Computed values

| Crystal | Space group | Method | Calculated VBM–CBM gap [eV] |
|---|---|---|---|
| NH4Fe(SO4)2·2H2O | P1 | HSE | 3.39 |
| Ag2Ni2TeO6 | C2/m | HSE | 1.96 |